Task: estimate the DFT (r2SCAN) result for Ba2CaCdTi2Se8 (Pm, monoclinic).
Answer: volume 29.1 Å³ per atom

Task: estimate the DFT (PBEsol) result for MgZn2CdSSeTe2 (P1, triclinic).
Answer: volume 26.5 Å³ per atom

Task: estimate the DFT (PBEsol) result for SrCuZnGe2 (P4/nmm).
Answer: volume 18.9 Å³ per atom

Task: estimate the SevenNet-l3i5 (machine-learned potential) result for LaHfSbO6 (P312).
Answer: volume 14.7 Å³ per atom

Q: What does DFT (PBEsol) give for Y2Fe3Si (P63/mmc, hexagonal)?
A: The volume is 15.3 Å³ per atom.

Task: estimate the DFT (PBEsol) result for In4GaAs3N2 (C2/m, monoclinic).
Answer: volume 18.3 Å³ per atom

Task: estimate the DFT (PBEsol) result for InBiSb (P63/mmc, hexagonal).
Answer: volume 28.4 Å³ per atom

Task: estimate the HISS result for Ta2Nb2Cr3 (P3m1, trigonal).
Answer: volume 15.1 Å³ per atom

Task: estimate the SevenNet-l3i5 (machine-learned potential) result for InGa2BP4 (Amm2, orthorhombic).
Answer: volume 19.5 Å³ per atom

Task: estimate the DFT (r2SCAN) result for TiAlCoCu2 (Cmcm, orthorhombic).
Answer: volume 12.5 Å³ per atom

Task: estimate the SevenNet-l3i5 (machine-learned potential) result for Ta2Nb4Al7 (R-3m, rhombohedral).
Answer: volume 16.5 Å³ per atom

Q: What does DFT (r2SCAN) give for LaPdSiGe (Amm2, orthorhombic)?
A: The volume is 20.4 Å³ per atom.